| crystal | symmetry | method | remark | result |
|---|---|---|---|---|
| α-tungstic oxide | P4/nmm | DFT (PBEsol) | - | modulus of rigidity (Hill average) 99.97 GPa; Hill Young's modulus E_H 254.6 GPa; elastic stiffness constant C11 351.4 GPa; elastic stiffness constant C12 207.5 GPa; elastic stiffness constant C13 100.1 GPa; elastic stiffness constant C33 239.7 GPa |
| CdHg₂Zn₂Se₅ | Imm2 | DFT (PBEsol) | - | modulus of rigidity (Hill average) 18.68 GPa; Hill Young's modulus E_H 50.46 GPa; Poisson's ratio (Hill) 0.351; longitudinal sound velocity v_l (polycrystalline) 3.497 km/s; polycrystalline shear wave velocity 1.676 km/s; elastic Debye temperature θ_D 189.5 K |
| Sc₃TaNb₂C₆ | C2/m | PET-MAD-S 1.6 (machine-learned potential) | - | modulus of rigidity (Hill average) 160.7 GPa; Hill Young's modulus E_H 385.0 GPa; Poisson's ratio (Hill) 0.198; longitudinal sound velocity v_l (polycrystalline) 7.978 km/s; polycrystalline shear wave velocity 4.896 km/s; elastic Debye temperature θ_D 705.8 K |
| Ni₃Au₂Zn₃ | P-4m2 | PET-OMat-S (machine-learned potential) | - | modulus of rigidity (Hill average) 38.63 GPa; Hill Young's modulus E_H 106.1 GPa; elastic stiffness constant C11 174.9 GPa; elastic stiffness constant C12 125.2 GPa; elastic stiffness constant C13 122.9 GPa; elastic stiffness constant C33 165.7 GPa |
| Sr2AgPdNi4Au4 | C2 | MACE-MPA-0 (machine-learned potential) | - | modulus of rigidity (Hill average) 33.67 GPa; Hill Young's modulus E_H 89.33 GPa; Γ-point frequency of the computational cell's topmost phonon branch 211.8 cm^-1; ΔH_mix relative to Sr₂AgPdAu₈ (P-6m2) and Sr₂AgPdNi₈ (P-6m2) 5.577 meV atom⁻¹; Poisson's ratio (Hill) 0.327; longitudinal sound velocity v_l (polycrystalline) 3.549 km/s |
| Al₂Ge₂O₇ | P2₁/c | rigid-ion Morse (force field) | - | modulus of rigidity (Hill average) 64.21 GPa; Hill Young's modulus E_H 164.8 GPa; Poisson's ratio (Hill) 0.284; longitudinal sound velocity v_l (polycrystalline) 7.135 km/s; polycrystalline shear wave velocity 3.922 km/s; elastic Debye temperature θ_D 580.8 K |
| Zn₃Cd₅Hg₂Se₂Te₈ | Pm | Stillinger-Weber (force field) | - | modulus of rigidity (Hill average) 20.46 GPa; Hill Young's modulus E_H 53.79 GPa; Γ-point frequency of the computational cell's topmost phonon branch 278.2 cm^-1; ΔH_mix relative to Cd₄HgSeTe₄ (R3m) and Zn₄HgSeTe₄ (R3m) 11.62 meV atom⁻¹; Poisson's ratio (Hill) 0.314; longitudinal sound velocity v_l (polycrystalline) 3.464 km/s |
| Mg₃ScAlSiO₈ | Cm | MACE-MPA-0+D3(BJ) (machine-learned potential) | - | modulus of rigidity (Hill average) 67.36 GPa; Hill Young's modulus E_H 177.5 GPa; Γ-point frequency of the computational cell's topmost phonon branch 979.9 cm^-1; ΔH_mix relative to Mg₃Sc₂SiO₈ (Cm) and Mg₃Al₂SiO₈ (Cm) 19.25 meV atom⁻¹; Poisson's ratio (Hill) 0.318; longitudinal sound velocity v_l (polycrystalline) 8.586 km/s |
| Ti₆MoCo₅ | Cmmm | EAM (force field) | - | modulus of rigidity (Hill average) 34.34 GPa; Hill Young's modulus E_H 94.53 GPa; Poisson's ratio (Hill) 0.377; longitudinal sound velocity v_l (polycrystalline) 5.221 km/s; polycrystalline shear wave velocity 2.324 km/s; elastic Debye temperature θ_D 318.3 K |
| PdAuAgIn | I-4m2 | PET-MAD-S 1.6 (machine-learned potential) | - | modulus of rigidity (Hill average) 25.41 GPa; Hill Young's modulus E_H 70.68 GPa; elastic stiffness constant C11 134.0 GPa; elastic stiffness constant C12 81.24 GPa; elastic stiffness constant C13 106.1 GPa; elastic stiffness constant C33 123.7 GPa |
| Mn₂VS₄ | C2/m | SevenNet-l3i5 (machine-learned potential) | - | modulus of rigidity (Hill average) 34.37 GPa; Hill Young's modulus E_H 77.19 GPa; Poisson's ratio (Hill) 0.123; longitudinal sound velocity v_l (polycrystalline) 4.476 km/s; polycrystalline shear wave velocity 2.935 km/s; elastic Debye temperature θ_D 371.0 K |
| MnFeAl | P4/nmm | r2SCAN meta-GGA | doubtful | modulus of rigidity (Hill average) 62.28 GPa; Hill Young's modulus E_H 158.8 GPa; elastic stiffness constant C11 160.4 GPa; elastic stiffness constant C12 103.7 GPa; elastic stiffness constant C13 97.20 GPa; elastic stiffness constant C33 145.6 GPa |
| LiRhS₂ | P-3m1 | DFT (PBEsol) | - | modulus of rigidity (Hill average) 41.10 GPa; Hill Young's modulus E_H 104.3 GPa; elastic stiffness constant C11 176.4 GPa; elastic stiffness constant C12 62.80 GPa; elastic stiffness constant C13 41.24 GPa; elastic stiffness constant C33 86.15 GPa |
| In₂SiO₅ | P-1 | DFT (PBEsol) | - | modulus of rigidity (Hill average) 60.76 GPa; Hill Young's modulus E_H 156.5 GPa; Poisson's ratio (Hill) 0.288 |
| WAu₄ | I4/m | MACE-MPA-0 (machine-learned potential) | - | modulus of rigidity (Hill average) 42.20 GPa; Hill Young's modulus E_H 117.2 GPa; elastic stiffness constant C11 227.7 GPa; elastic stiffness constant C12 140.5 GPa; elastic stiffness constant C13 158.7 GPa; elastic stiffness constant C33 214.4 GPa |
| Ti₄Ru₂Fe₄Ir₂ZnGa₃ | Fmm2 | MACE-MPA-0 (machine-learned potential) | - | modulus of rigidity (Hill average) 92.54 GPa; Hill Young's modulus E_H 239.1 GPa; Γ-point frequency of the computational cell's topmost phonon branch 246.2 cm^-1; ΔH_mix relative to Ti₂RuFe₂IrGa₂ (P-4m2) and Ti₂RuFe₂IrZn₂ (P-4m2) -1.124 meV atom⁻¹; Poisson's ratio (Hill) 0.292; longitudinal sound velocity v_l (polycrystalline) 5.673 km/s |
| Pb₄SSe₃ | P2₁/m | DFT (PBEsol) | - | modulus of rigidity (Hill average) 30.83 GPa; Hill Young's modulus E_H 77.95 GPa; Poisson's ratio (Hill) 0.264; longitudinal sound velocity v_l (polycrystalline) 3.423 km/s; polycrystalline shear wave velocity 1.938 km/s |
| CsRbNb₂N₄ | F-43m | r2SCAN meta-GGA | - | modulus of rigidity (Hill average) 30.88 GPa; Hill Young's modulus E_H 84.25 GPa; elastic stiffness constant C11 128.8 GPa; elastic stiffness constant C12 90.34 GPa; elastic stiffness constant C44 42.47 GPa; Poisson's ratio (Hill) 0.364 |
| NiCu2Al3 | P4/mmm | PET-OMat-S (machine-learned potential) | - | modulus of rigidity (Hill average) 41.38 GPa; Hill Young's modulus E_H 112.4 GPa; elastic stiffness constant C11 148.3 GPa; elastic stiffness constant C12 125.2 GPa; elastic stiffness constant C13 123.0 GPa; elastic stiffness constant C33 152.0 GPa |
| Mn₃PtS₈ | R-3m | rVV10 | - | modulus of rigidity (Hill average) 19.24 GPa; Hill Young's modulus E_H 49.77 GPa; elastic stiffness constant C11 126.8 GPa; elastic stiffness constant C12 32.24 GPa; elastic stiffness constant C13 16.20 GPa; elastic stiffness constant C33 39.82 GPa |
| SrAgCu₂Sb₂ | P-3m1 | PET-MAD-S 1.6 (machine-learned potential) | - | modulus of rigidity (Hill average) 15.44 GPa; Hill Young's modulus E_H 42.72 GPa; elastic stiffness constant C11 109.1 GPa; elastic stiffness constant C12 49.10 GPa; elastic stiffness constant C13 36.37 GPa; elastic stiffness constant C33 90.61 GPa |
| LaAgS₂O₈ | P-3m1 | SevenNet-0 (machine-learned potential) | - | modulus of rigidity (Hill average) 5.71 GPa; Hill Young's modulus E_H 16.50 GPa; elastic stiffness constant C11 70.68 GPa; elastic stiffness constant C12 51.95 GPa; elastic stiffness constant C13 35.42 GPa; elastic stiffness constant C33 65.94 GPa |
| RhNiCu₂ | R-3m | PET-OMat-S (machine-learned potential) | - | modulus of rigidity (Hill average) 75.12 GPa; Hill Young's modulus E_H 197.6 GPa; elastic stiffness constant C11 311.9 GPa; elastic stiffness constant C12 129.9 GPa; elastic stiffness constant C13 106.2 GPa; elastic stiffness constant C33 299.2 GPa |
| As₄Se₃SBr₄ | Cm | PET-OMat-S+D3(BJ) (machine-learned potential) | - | modulus of rigidity (Hill average) 8.70 GPa; Hill Young's modulus E_H 23.09 GPa; Γ-point frequency of the computational cell's topmost phonon branch 304.1 cm^-1; ΔH_mix relative to AsSBr (P21/m) and AsSeBr (P21/m) 1.472 meV atom⁻¹; Poisson's ratio (Hill) 0.327 |
| KCaBiI6 | P312 | DFT (PBEsol) | - | modulus of rigidity (Hill average) 3.59 GPa; Hill Young's modulus E_H 9.63 GPa; elastic stiffness constant C11 20.05 GPa; elastic stiffness constant C12 11.46 GPa; elastic stiffness constant C13 6.97 GPa |
| Co₃PdZr₂Si₄ | C222 | PET-OMat-S (machine-learned potential) | - | modulus of rigidity (Hill average) 82.03 GPa; Hill Young's modulus E_H 211.8 GPa; Γ-point frequency of the computational cell's topmost phonon branch 482.7 cm^-1; ΔH_mix relative to Co₂ZrSi₂ (I4/mmm) and Pd₂ZrSi₂ (I4/mmm) 29.22 meV atom⁻¹; Poisson's ratio (Hill) 0.291; longitudinal sound velocity v_l (polycrystalline) 6.407 km/s |
| AgBC₄PN₃ | R3m | HSE06 hybrid DFT | - | modulus of rigidity (Hill average) 4.60 GPa; Hill Young's modulus E_H 13.15 GPa; Poisson's ratio (Hill) 0.428; longitudinal sound velocity v_l (polycrystalline) 4.388 km/s; polycrystalline shear wave velocity 1.553 km/s; elastic Debye temperature θ_D 190.9 K |
| Cr₂Rh₃Pt₄ | C2/m | SevenNet-0 (machine-learned potential) | not the ground state | modulus of rigidity (Hill average) 53.38 GPa; Hill Young's modulus E_H 148.3 GPa; Poisson's ratio (Hill) 0.389; longitudinal sound velocity v_l (polycrystalline) 4.409 km/s; polycrystalline shear wave velocity 1.878 km/s; elastic Debye temperature θ_D 258.9 K |
| TaTi₃Cu₃ | P6mm | PET-OMAD-S (machine-learned potential) | - | modulus of rigidity (Hill average) 63.17 GPa; Hill Young's modulus E_H 164.4 GPa; Γ-point frequency of the computational cell's topmost phonon branch 303.1 cm^-1; ΔH_mix relative to Ta₄Cu₃ (P6/mmm) and Ti₄Cu₃ (P6/mmm) 6.194 meV atom⁻¹; Poisson's ratio (Hill) 0.301; longitudinal sound velocity v_l (polycrystalline) 5.095 km/s |
| FeZn2Al3Ga3 | P-62m | PET-OMat-S (machine-learned potential) | - | modulus of rigidity (Hill average) 15.33 GPa; Hill Young's modulus E_H 43.05 GPa; elastic stiffness constant C11 132.4 GPa; elastic stiffness constant C12 61.92 GPa; elastic stiffness constant C13 53.99 GPa; elastic stiffness constant C33 85.92 GPa |
| LaScHfPt₂ | F222 | PET-OMat-S (machine-learned potential) | - | modulus of rigidity (Hill average) 23.41 GPa; Hill Young's modulus E_H 65.31 GPa; elastic stiffness constant C11 151.2 GPa; elastic stiffness constant C12 78.23 GPa; elastic stiffness constant C13 87.77 GPa; elastic stiffness constant C33 124.0 GPa |
| AlB2SbAs2 | Cm | PET-OMAD-S (machine-learned potential) | doubtful: it relaxed to a cell whose proportions differ from the given one's by over 8% | modulus of rigidity (Hill average) 56.47 GPa; Hill Young's modulus E_H 141.2 GPa; Poisson's ratio (Hill) 0.250; longitudinal sound velocity v_l (polycrystalline) 5.810 km/s; polycrystalline shear wave velocity 3.353 km/s; elastic Debye temperature θ_D 425.7 K |